Formula & Symmetry & Case & Theory & Remark & Result \\
\hline
Y2ZrIn2 & Immm & - & AM05 & doubtful: it includes the strain energy of another functional's geometry & formation energy from the elements -0.31 eV/atom \\
LaRu2Cu2C & P4/mmm & - & GGA-PBEsol & without LO-TO splitting & highest Γ-point phonon frequency 497 cm^-1 \\
titanium molybdenum antimonide (Ti$_2$MoSb) & No. 123 & - & MACE-MPA-0 (machine-learned potential) & without LO-TO splitting & highest Γ-point phonon frequency 184 cm^-1 \\
KPbF3 & Pmmn & - & GGA-PBEsol & doubtful & reciprocal of the direction-averaged inverse hole effective mass 1.608 m_e \\
magnesium cadmium zinc sulfide (MgCd$_2$Zn$_2$S$_5$) & No. 160 & - & r²SCAN0 & - & calculated E$_g$ 3.69 eV \\
TaRhIr$_2$ intermetallic & No. 123 & - & r²SCAN & - & density ρ 18.81 g/cm3; avg. NN distance r$_{NN}$ 2.749 Å; length of lattice vector a 3.903 Å; cell parameter along the c axis 3.874 Å; mean distance d$_{avg}$ of the 12 nearest atoms from the Ir site 2.753 Å \\
scandium aluminum nitride (Sc$_2$AlN$_3$) & No. 139 & at 4.5 GPa & PBE0 & - & calculated minimum direct band gap 2.144 eV \\
Ga$_6$P$_3$As$_2$Sb & No. 115 & - & GGA-PBEsol & without LO-TO splitting & highest Γ-point phonon frequency 356 cm^-1 \\